{"compound": "V₃Sb (110) on top of ScAlO₃ (100)", "method": "r²SCAN+rVV10 with HSE06 band edges", "remark": "this method failed a lab check: a barrier's change between two metals on one substrate", "Schottky barrier Φn [eV]": 2.20, "Schottky barrier Φp [eV]": 4.34}
{"compound": "CaTi₂O₄ (001) on top of WC (101̄0)", "method": "r²SCAN+rVV10", "ideal work of separation [J/m²]": 2.62, "shortest interatomic distance across the interface [Å]": 2.02, "junction contact potential [eV]": -2.62}
{"compound": "Hf₃Y/a-HfO₂ interface", "method": "r2SCAN", "remark": "a learned potential made the glass", "Φm of the separated electrode [eV]": 3.15, "W_sep (unrelaxed) [J/m²]": 3.58}
{"compound": "Zn₂V₂O₇ (110)/GdTaO₄ (010) heterojunction", "method": "r²SCAN+rVV10 with HSE06 band edges", "remark": "4f levels left out", "valence band offset Ev(Zn₂V₂O₇) − Ev(GdTaO₄) [eV]": 0.463, "conduction band offset Ec(Zn₂V₂O₇) − Ec(GdTaO₄) [eV]": -1.69}
{"compound": "Al₃Be/a-ZrO₂ interface", "method": "r2SCAN", "remark": "a learned potential made the glass; this method failed a lab check: effective work function on HfO₂", "WF_eff [eV]": 3.69}
{"compound": "Pt (111) on top of CaZn₂P₂ (0001), fit 2", "method": "r²SCAN+rVV10 with HSE06 band edges", "remark": "this method failed a lab check: a barrier's change between two metals on one substrate", "Schottky barrier Φn [eV]": 0.836, "Schottky barrier Φp [eV]": 0.660}
{"compound": "Al (100) on top of AgInO₂ (011̄2)", "method": "r²SCAN+rVV10", "remark": "this method failed a lab check: work of separation", "ideal work of separation [J/m²]": 2.03}
{"compound": "Fm-3m Xe(100) on P-4m2 InGaAs2(100) [zincblende (110)]", "method": "r²SCAN+rVV10 with HSE06 band edges", "valence band offset Ev(Xe) − Ev(InGaAs₂) [eV]": -3.19, "conduction band offset Ec(Xe) − Ec(InGaAs₂) [eV]": 3.22}